PBEsol predicts that the step edge parallel to [001] between (110) terraces of Cu (Fm-3m) (vicinal model: unreconstructed (210), single-height steps, terrace width = 3.8 Å) has an E_step(unrelaxed) − E_step(relaxed) per step period of 14 meV, a broken-bond count per step-edge repeat length (terrace contribution subtracted, neighbour cut-off 3.03 Å) of 1, a step-edge repeat length of 3.57 Å and a height difference between adjacent terraces of 1.26 Å.
PBEsol predicts that the step (edge ∥ [011]) on the (100) surface (Al termination) of AlRu (Pm-3m) (unreconstructed, one layer high, from the vicinal (3 -1 1) surface with terraces 6.3 Å wide, third lowest-energy edge termination in PBEsol at midway chemical potentials, whose least coordinated atom is Al with 7 neighbours, with 1 fewer Al atom per period than the crystal and its terraces would have) has an E_step(unrelaxed) − E_step(relaxed) per step period of -356 meV, a broken-bond count per step-edge repeat length (terrace contribution subtracted, neighbour cut-off 3.09 Å) of 4, a step-edge repeat length of 4.21 Å and a height difference between adjacent terraces of 2.98 Å.
PBEsol predicts that the step along [010] on the (100) surface of Ir (Fm-3m) (unreconstructed, one layer high, from the vicinal (501) surface with terraces 9.6 Å wide) has an E_step(unrelaxed) − E_step(relaxed) per step period of 159 meV, a broken-bond count per step-edge repeat length (terrace contribution subtracted, neighbour cut-off 3.25 Å) of 2, a step-edge repeat length of 3.84 Å and a height difference between adjacent terraces of 1.92 Å.
PBEsol predicts that the B step (close-packed, with a triangular microfacet) on the (111) surface of NiSi2 (fluorite structure, unreconstructed, terrace ending in a whole Si-Ni-Si layer, one layer high, from the vicinal (110) surface with terraces 4.4 Å wide, second lowest-energy edge termination in PBEsol at midway chemical potentials, whose least coordinated atom is Ni with 4 neighbours, with 1 fewer Si atom per period than the crystal and its terraces would have) has an E_step(unrelaxed) − E_step(relaxed) per step period of 186 meV, a broken-bond count per step-edge repeat length (terrace contribution subtracted, neighbour cut-off 2.80 Å) of 5.33, a step-edge repeat length of 3.81 Å and a height difference between adjacent terraces of 3.11 Å.
PBEsol gives the step along [011] on the (100) surface of TiN (Fm-3m) (unreconstructed, one layer high, from the vicinal (3 -1 1) surface with terraces 4.5 Å wide, second lowest-energy edge termination in PBEsol at midway chemical potentials, whose least coordinated atom is Ti with 3 neighbours, with 0.5 fewer N atoms per period than the crystal and its terraces would have) an E_step(unrelaxed) − E_step(relaxed) per step period of 180 meV, a broken-bond count per step-edge repeat length (terrace contribution subtracted, neighbour cut-off 2.53 Å) of 2, a step-edge repeat length of 2.98 Å and a height difference between adjacent terraces of 2.11 Å.
PBEsol gives the step (edge ∥ [011]) on the (100) surface (Al termination) of AlNi (Pm-3m) (unreconstructed, one layer high, from the vicinal (2 -1 1) surface with terraces 4.0 Å wide, third lowest-energy edge termination in PBEsol at midway chemical potentials, whose least coordinated atom is Al with 4 neighbours, with 1 more Al atom per period than the crystal and its terraces would have) an E_step(unrelaxed) − E_step(relaxed) per step period of 98 meV, a broken-bond count per step-edge repeat length (terrace contribution subtracted, neighbour cut-off 2.98 Å) of 12, a step-edge repeat length of 4.05 Å and a height difference between adjacent terraces of 2.86 Å.
PBEsol gives the step along [0001] on the (10-10) surface of Ru (P63/mmc) (unreconstructed, terrace ending in a close pair of planes, one layer high, from the vicinal (2-1-10) surface with terraces 4.0 Å wide, lowest-energy edge termination in PBEsol, whose least coordinated atom is Ru with 7 neighbours) an E_step(unrelaxed) − E_step(relaxed) per step period of 6 meV, a broken-bond count per step-edge repeat length (terrace contribution subtracted, neighbour cut-off 3.15 Å) of 3, a step-edge repeat length of 4.24 Å and a height difference between adjacent terraces of 2.33 Å.